With DFT-PBEsol, we obtain for Cd4As2S (space group #156) (-3% biaxial strain in (0001), no Poisson relaxation) an electronic DOS in a window of about ±0.2 eV centered on the Fermi energy of 0.126 states/eV per atom, a strain energy per atom of 20.33 meV atom⁻¹ and a ⟨σ∥⟩ (tension positive) of -3.647 GPa.